DFT results

formula	space group	case	method	cutoff frequency for 50% of the phonon heat transport in 100 nm grains [cm-1]	cutoff frequency for 90% of the phonon heat transport in 100 nm grains [cm-1]
sarcopside-type Ni3(PO4)2	P21/c	at 300 K	r2SCAN+U	92	188
Zn2Sn2As3N	C2	at 300 K	DFT (r2SCAN)	57	121